Calculations on a surface F atom (bonded to 2 Hf; 0.3 Å below the adsorbate-free surface's top heavy atom; one of 2 alike) beside intact adsorbed Hf(NEtMe)4 on fluorinated m-HfO₂(1̄11) slab with 18.3 F atoms per nm² of surface (adsorbate coverage of 0.76 per nm²) with r2SCAN ΔSCF on r2SCAN+rVV10 geometries (remark: its lab check passed, but had no case like this; the surface is metastable, as it has a lower form; a bond of the surface opens) yield a core-level F 1s binding energy (from the vacuum level of the adsorbate-free surface, calibrated to one measured line) of 692.32 eV.
With r2SCAN ΔSCF on r2SCAN+rVV10 geometries, we obtain for an F atom (bonded to Mo; accepting 2 H bonds from N) of intact adsorbed MoF6 on β-Si3N4(0001) with 6.0 OH and 6.0 NH per nm² (coverage 0.67 per nm²) (remark: its lab check passed, but had no case like this; the surface is metastable, as it has a lower form; a bond of the surface opens; less sure, as electrons probably drifted into a level that the hole pulls down) a core-level F 1s binding energy (from the vacuum level of the adsorbate-free surface, calibrated to one measured line) of 689.65 eV.